DFT results

1. (110)-oriented silicon with hydrogen surface termination outside the reaction site, band of the Si-Cl stretch of Cl bonded to Si (mixed with the motion of the slab's own bonds; one mode per cell) at the reacting site after the step SiHCl3(g) → SiHCl2* + Cl* (at two bonded surface atoms (bare Si and bare Si)), 1.3 nm² cell: DFT-PBEsol (remark: the product may have lower forms) mean internuclear distance r of the bonds taking part in the stretch 2.090 Å
2. bare (0001)-oriented β-Si$_3$N$_4$ surface, band of the N-C stretch of CH2 bonded to C and N (mixed with the rock of CH3 bonded to N; rock of CH3 bonded to C; the 2nd highest in wavenumber of 3 such; 2 modes per cell) at the reacting site after the step Hf(NEtMe)4 → Hf(NEtMe)3* + NEtMe*, 1.5 nm² cell: r²SCAN+rVV10 (remark: the product may have lower forms) mean internuclear distance r of the bonds taking part in the stretch 1.470 Å, Cartesian IFC between the bonded atoms in the bond direction 16.4 eV/Å², relative contribution of the named vibration to the band 21 %
3. AlN(10$\bar{1}$0) with NH$_2$ and H coadsorbed one per site on all first-layer Al and N atoms respectively, band of the N-H stretch of hydrogen-bonded NH bonded to three Al (one mode per cell) at the reacting site after the step N-H* + SiMe3(NMe2) → N-SiMe3* + HNMe2, 0.9 nm² cell: r²SCAN+rVV10 (remark: the product may have lower forms) mean internuclear distance r of the bonds taking part in the stretch 1.033 Å, Cartesian IFC between the bonded atoms in the bond direction 34.6 eV/Å², hydrogen-to-nitrogen distance in the hydrogen bond 2.13 Å
4. amorphous SiO2 with 4.1 Si-CH3 per nm², band of the symmetric Si-C stretch of CH3 bonded to Si (mixed with the rock of CH3 bonded to Si; motion of the slab's own bonds; one mode per cell), 1.5 nm² cell: DFT-PBEsol (remark: one small patch, and a learned potential made the glass) mean internuclear distance r of the bonds taking part in the stretch 1.850 Å
5. a-Al$_2$O$_3$ (7.2 F/nm²), band of the antisymmetric Al-F stretch of F bonded to two Al (mixed with the motion of the slab's own bonds; one mode per cell), 1.1 nm² cell: rev-vdW-DF2 (remark: one small patch, and a learned potential made the glass) mean internuclear distance r of the bonds taking part in the stretch 1.800 Å
6. otherwise H-covered 4H-SiC(000-1) with bilayer steps, band of the antisymmetric Si-H stretch of SiH3 bonded to Si (one mode per cell) at the reacting site after the step SiH4(g) → SiH3* + H* (at an atom of a step's edge and the lower terrace's nearest (bare Si and bare C); with very narrow terraces), 2.6 nm² cell: rev-vdW-DF2 (remark: the product may have lower forms) mean internuclear distance r of the bonds taking part in the stretch 1.498 Å
7. hydroxylated wz-ZnO(10$\bar{1}$0) (surface densities in nm⁻²: terminal OH 3.0, bridging OH 3.0, H$_2$O 3.0), band of the antisymmetric O-H stretch of hydrogen-bonded OH2 bonded to Zn (4 modes per cell), 1.3 nm² cell: rev-vdW-DF2 mean internuclear distance r of the bonds taking part in the stretch 1.019 Å
8. Ge(100)-(2×1):H with one H bonded to each Ge of every dimer, band of the antisymmetric Mo-O stretch of O bonded to Mo (one mode per cell) at the reacting site after the step Ge-H* + MoO2Cl2 → Ge-MoO2Cl* + HCl, 1.3 nm² cell: rev-vdW-DF2 (remark: the product may have lower forms) mean internuclear distance r of the bonds taking part in the stretch 1.703 Å
9. GaN(0001), with H on three in four of the top Ga atoms, band of the Ga-H stretch of GaH bonded to three N (9 modes per cell), 1.0 nm² cell: DFT-PBEsol (remark: the slab has an unscreened polarization field) mean internuclear distance r of the bonds taking part in the stretch 1.554 Å